First-principles data

HSE gives a neutral As vacancy (next to 3 Al and 1 Ga) in Ga5AlN4As2 (P3m1) (36-atom cell) (remark: doubtful) a total magnetic moment per cell of 0.008 μ_B and a largest local magnetic moment (spin contribution) of 0.001 μ_B.
GGA-PBE gives Co2MoTi3(110) (Fmm2) (slab thickness = 4.3 Å) a surface energy per unit area of 2.12 J/m².